First-principles data

diamond cubic Si, V(Si), charge -1, spin 1/2, about C2v symmetry, nucleus: Si with 4 Si at 2.36 to 2.38 Å, 4.05 Å from the atom with the most spin, mean of 2 alike by DD-PBE0 on HSE06 geometries (remark: not the lowest state that a search found; the ground state is unsure; rough, as it's sensitive to the k-mesh; the isotropic part lacks core polarization) => isotropic hyperfine interaction with the ²⁹Si nucleus -21.0 MHz, axial component b of the ²⁹Si hyperfine tensor (A∥ = a + 2b) -3.78 MHz